## tetragonal FeCo2Ni [I-4m2, No. 119], +1.6% biaxial strain in the (001) plane
TM results
magnetic moment per atom: 1.63 μ_B/atom

## tetragonal Co5PtCu [I4mm, No. 107], +0.75% shear strain between [110] and [001]
HSE12 results
remark: doubtful: the cells may be in different spin or electronic states, so their differences needn't come from the stated change
magnetic moment per atom: 1.44 μ_B/atom

## trigonal Co6PtGe4 [P3m1, No. 156], +3% biaxial strain in the (0001) plane
TASK results
magnetic moment per atom: 0.74 μ_B/atom

## monoclinic H4MnO2F2 [C2/m, No. 12]
HSE12s results
magnetic moment per atom: 0.56 μ_B/atom

## cubic VPt7 [Fm-3m, No. 225]
PBEsol+SOC results
remark: doubtful
magnetic moment per atom: 0.14 μ_B/atom

## monoclinic FeCo2Pt3 [Cm, No. 8]
PBEsol results
magnetic moment per atom: 1.21 μ_B/atom

## cubic RuNiPtTi [F-43m, No. 216]
SOGGA results
magnetic moment per atom: 0.19 μ_B/atom

## hexagonal CsEuTe2 [P63/mmc, No. 194], +2.4% uniaxial strain along [0001], other dimensions held
PBEsol results
magnetic moment per atom: 1.52 μ_B/atom